formula; symmetry; case; theory; remark; electronic DOS in a window of about ±0.4 eV centered on the Fermi energy [states/eV per atom]
GaB12C2; R-3m; -; DFT-LDA; doubtful: the average over energy may be far from the value at the Fermi level itself, and can even change the other way; 0.126
SbB2N3; P3m1, No. 156; cell parameters taken from AlB2N3; WC; -; 0.103
VW3Se6Te2; Pm, No. 6; -; PBE+D3(BJ); doubtful; 0.289
Ta10Ge3Si3; Fmm2, No. 42; -; LAK; -; 0.439
La3Sn4; Cmcm, No. 63; ε_[010] = -0.75%, uniaxial; PBE+D3(BJ); -; 0.498
Mg2Nb; Fddd; -; GGA-PBE; -; 0.797
Si2CGe; P3m1, No. 156; 16 GPa; DFT-LDA; -; 0.242
Hf3Nb2WN6; Cmmm, No. 65; -; r²SCAN; -; 0.425
NbSn2; Fddd, No. 70; -; GGA-PBEsol; -; 0.525
Ru2Cl3Br3; Pm, No. 6; biaxially strained by +0.5% in the (001) plane; PBE+D3(BJ); doubtful; 0.593
AlB3N3P; Cm; -; PBE+D3(BJ); -; 0.115
B5AlSb6; P3m1, No. 156; -; r²SCAN; -; 0.075
IrAl5Cu; P-6m2, No. 187; -; GGA-PBE; -; 0.405
InB7P8; Pmm2, No. 25; 1.5 GPa; r2SCAN+D3(BJ); -; 0.077
Ga2YB3As6; P3m1, No. 156; -; DFT-LDA; -; 0.484
Mo2CoNiSi8; P2/m, No. 10; -; DFT-LDA; -; 0.353